First-principles data

Ga vacancy near the interface of a SiO$_{2}$ layer on a GaN(1$\bar{1}$00) substrate, 6.2 Å into the GaN from interface 2, site bonded to 4 N by TASK (remark: one site in one model; the same calculation in HSE06 missed its lab check) -> energy of the 0/-1 transition level relative to the valence-band edge of GaN 0.92 eV, energy of the -1/-2 transition level relative to the valence-band edge of GaN 1.43 eV, energy of the -2/-3 transition level relative to the valence-band edge of GaN 1.93 eV
F on N's site with added H near the interface of Si3N4 on the polar faces of GaN, interface 1 (Si$_{3}$N$_{4}$ on Ga-polar GaN(0001)), 3.2 Å into the GaN by r²SCAN (remark: one site in one model; one charge is only metastable; its depth differs with its charge; the same calculation in HSE06 missed its lab check) -> energy of the +2/+1 transition level relative to the valence-band edge of GaN -0.32 eV
O vacancy decorated with 2 H atoms in the interfacial region of Al$_{2}$O$_{3}$ on GaN(0001), amorphous Al$_{2}$O$_{3}$ on GaN(0001) (Ga face), interface no. 1, 1.1 Å from the interface into the Al$_{2}$O$_{3}$ by TASK (remark: one site in one model; a metastable level in HSE06; the passivant doesn't stay bonded at the defect; includes a wider rearrangement of the stack; the same calculation in HSE06 missed its lab check) -> energy of the +4/+3 transition level relative to the valence-band edge of GaN 1.34 eV